{"compound": "amorphous SiO2 with 4.1 OH per nm²", "system": "(1,3-cyclohexadiene)(p-cymene)ruthenium adsorbed on a full inhibitor layer of acetic acid (bound by AcOH + OH* → C2H3O2* + H2O; 3.4 per nm²), less one molecule per cell,, 1.45 nm² cell", "method": "transition-state theory on ωB97M-V//r²SCAN+rVV10", "remark": "not checked against measurements; one patch of a glass that a learned potential made; the slab has a lower form; with estimated vibrations", "Arrhenius activation energy for molecular desorption (250 °C) [eV]": 0.92, "log10 of the rate constant for non-dissociative desorption in s⁻¹ at 150 °C": 8.0, "log10 of the rate constant for non-dissociative desorption in s⁻¹ at 250 °C": 10.1, "log10 of the rate constant for non-dissociative desorption in s⁻¹ at 350 °C": 11.5}